Simulation summary

Au₅Cu₆Zn intermetallic (Immm), (001) surface, 17.7 Å thick; AM05; E_vac − E_F 4.52 eV
Ta₄TiPt₃ intermetallic (Cmmm); vdW-DF3-opt2; mean density of states in a window of roughly ±0.4 eV centred on E_F 0.812 states/eV per atom
Zn2CrAl3O8 (R-3m), neutral Al-on-Zn antisite, 28-atom cell; SCAN+rVV10 (remark: doubtful: the moment doesn't fit the electron count, so bands are partly filled on this k-mesh); net magnetic moment of the simulation cell (spin only) 5.568 μ_B; largest on-site spin moment 3.030 μ_B
calcium titanium nitride (CaTi₂N₃) (Immm), (010) surface, 8.3 Å thick; GGA-PBEsol; γ_surf 1.31 J/m2